Calculated properties

r²SCAN on r²SCAN+rVV10 geometries gives a t-Hf0.5Zr0.5O2 (001) slab in vacuum (P42/nmc, 8 cation layers) (indexed using lattice parameters 3.6, 3.6 and 5.2 Å, alternating planes of hafnium and zirconium, uptake of 2 H2O per 26 Å² cell on each face) (remark: not checked against measurements) a polymorph energy of the bulk from which the slab was cut, measured from the monoclinic (P21/c) bulk of 113.7 meV per cation. r²SCAN on r²SCAN+rVV10 geometries predicts that a t-ZrO2 (110) slab in vacuum (P42/nmc, 2 cation layers) (Miller indices based on a 3.6 × 3.6 × 5.2 Å unit cell, relaxed in-plane lattice constants, areas taken before relaxation, unpassivated) (remark: not checked against measurements) has a polymorph energy of the bulk from which the slab was cut, measured from the monoclinic (P21/c) bulk of 79.8 meV per cation.